First-principles data

* Ba2CaC6O6N6 in R-3, Mn_Ca center: DFT-HSE06 trap level Et − Ev (+1/+2) 0.34 eV, trap depth Ec − Et (+1/+2) 5.69 eV, trap level Et − Ev (0/+1) 1.31 eV, trap depth Ec − Et (0/+1) 4.72 eV
* Ruddlesden–Popper BaLa2In2O7, H_i center: r2SCAN with HSE06 band edges trap level Et − Ev (-1/+1) 2.75 eV, trap depth Ec − Et (-1/+1) 1.34 eV
* argyrodite Ag7PS6, H_i center: r2SCAN with HSE06 band edges trap level Et − Ev (-1/+1) 1.48 eV, trap depth Ec − Et (-1/+1) 0.48 eV
* RbTmP4O12 in P2_1/c, Mg_Tm center: DFT-HSE06 (remark: further charges may be stable; 4f levels left out) trap level Et − Ev (-1/0) 1.14 eV, trap depth Ec − Et (-1/0) 6.44 eV
* m-HfO2, Sc_Hf-V_O associate: DFT-HSE06 trap level Et − Ev (+1/+2) 0.24 eV, trap depth Ec − Et (+1/+2) 5.45 eV, trap level Et − Ev (0/+1) 4.04 eV, trap depth Ec − Et (0/+1) 1.65 eV, trap level Et − Ev (-1/0) 4.52 eV, trap depth Ec − Et (-1/0) 1.16 eV
* alpha-BaZn2As2, Al_Zn center, Wyckoff site 4c, atomic coordinates 0.05, 0.25, 0.62: r2SCAN with HSE06 band edges (remark: further charges may be stable) trap level Et − Ev (0/+1) 0.77 eV, trap depth Ec − Et (0/+1) 0.01 eV
* CaZnOS in P6_3mc, V_S center: DD-RSH-CAM trap level Et − Ev (0/+2) 2.30 eV, trap depth Ec − Et (0/+2) 2.67 eV, trap level Et − Ev (-1/0) 4.41 eV, trap depth Ec − Et (-1/0) 0.56 eV, trap level Et − Ev (-2/-1) 4.87 eV, trap depth Ec − Et (-2/-1) 0.10 eV
* KSi2P3 in C2/c, P vacancy, site 8f at 0.15 0.32 0.82: DD-RSH-CAM trap level Et − Ev (0/+1) 0.84 eV, trap depth Ec − Et (0/+1) 1.06 eV, trap level Et − Ev (-1/0) 1.28 eV, trap depth Ec − Et (-1/0) 0.62 eV
* Ag2HgGeS4 in I-42m, Er_Hg center: r2SCAN with HSE06 band edges (remark: 4f levels left out) trap level Et − Ev (0/+1) 1.22 eV, trap depth Ec − Et (0/+1) 0.01 eV
* diamond cubic Si in Fd-3m, Ag_Si center: DFT-HSE06 trap level Et − Ev (0/+1) 0.16 eV, trap depth Ec − Et (0/+1) 0.98 eV, trap level Et − Ev (-1/0) 0.79 eV, trap depth Ec − Et (-1/0) 0.35 eV, trap level Et − Ev (-2/-1) 1.12 eV, trap depth Ec − Et (-2/-1) 0.03 eV; vs expt.: Si (Fd-3m): defect level above the valence band = 0.33 eV (for Ag, donor, atomic configuration uncertain, Hall effect or DLTS), defect level below the conduction band = 0.8208 eV (for Ag, donor, optical ionisation threshold, approximate, photothermal ionisation spectroscopy), defect level above the valence band = 0.34 eV (for Ag, 300 K, acceptor), defect level below the conduction band = 0.54 eV (single crystal, for Ag, acceptor)
* defect chalcopyrite ZnGa2S4, V_Ga center, 2b site (0, 0, 0.5): DFT-HSE06 (remark: further charges may be stable) trap level Et − Ev (-3/-2) 2.06 eV, trap depth Ec − Et (-3/-2) 1.48 eV
* Mg2Cd3Se5 in I-4m2, Se vacancy, site 2c at 0 0.5 0.25: DFT-HSE06 trap level Et − Ev (0/+2) 1.31 eV, trap depth Ec − Et (0/+2) 0.95 eV
* sapphire (Al2O3), Cl_O-N_O associate: DFT-HSE06 (remark: the host may rearrange around Cl_O–N_O(-2); at or just beyond a band edge in HSE06) trap level Et − Ev (-2/0) 8.14 eV, trap depth Ec − Et (-2/0) -0.03 eV
* Cu2GaAlSe2S2 in C2, Mg_Ga center: r2SCAN with HSE06 band edges trap level Et − Ev (-1/0) 0.10 eV, trap depth Ec − Et (-1/0) 2.07 eV
* P2N6H10S in P21/c, H vacancy, site 4e at 0.47 0.23 0.7: DFT-HSE06 trap level Et − Ev (-1/+1) 1.59 eV, trap depth Ec − Et (-1/+1) 4.06 eV
* C13H11ClCuN3 in Cmc2_1, S_Cl center: r2SCAN+rVV10 with HSE06 band edges (remark: further charges may be stable) trap level Et − Ev (-1/0) 1.71 eV, trap depth Ec − Et (-1/0) 0.76 eV
* ThNI in P4/nmm, Te_I center: r2SCAN+rVV10 with HSE06 band edges trap level Et − Ev (-1/0) 1.09 eV, trap depth Ec − Et (-1/0) 2.62 eV
* diamond (C), Be_C center: DFT-r2SCAN trap level Et − Ev (0/+1) -0.14 eV, trap level Et − Ev (-1/0) 0.73 eV, trap level Et − Ev (-2/-1) 1.82 eV
* Lu3B5O12 in Pmna, N_O center, 4g site at (0.25, 0.66, 0.25): DFT-HSE06 (remark: further charges may be stable) trap level Et − Ev (-1/0) 1.93 eV, trap depth Ec − Et (-1/0) 5.23 eV
* Ge3TeSe2 in P3m1, N_Te center: DFT-HSE06 trap level Et − Ev (-1/0) 0.00 eV, trap depth Ec − Et (-1/0) 0.69 eV
* ordered HgSe0.25S0.75 in Pmn2_1, V_Se center: r2SCAN+rVV10 with HSE06 band edges (remark: further charges may be stable) trap level Et − Ev (+1/+2) 0.30 eV, trap depth Ec − Et (+1/+2) 0.01 eV, trap level Et − Ev (0/+1) 0.30 eV, trap depth Ec − Et (0/+1) 0.00 eV
* PtAs2 in Pa-3, C_As center: r2SCAN with HSE06 band edges trap level Et − Ev (-1/0) 0.00 eV, trap depth Ec − Et (-1/0) 0.60 eV
* C10H8Dy2N4O14S in C2/c, O vacancy, site 8f at 0.24 0.4 0.68: DFT-HSE06 (remark: further charges may be stable; 4f levels left out) trap level Et − Ev (0/+2) 1.86 eV, trap depth Ec − Et (0/+2) 2.65 eV
* BaGeSiS4 in P2_1/m, K_Ba center: r2SCAN+rVV10 with HSE06 band edges (remark: further charges may be stable) trap level Et − Ev (-1/0) 0.73 eV, trap depth Ec − Et (-1/0) 2.67 eV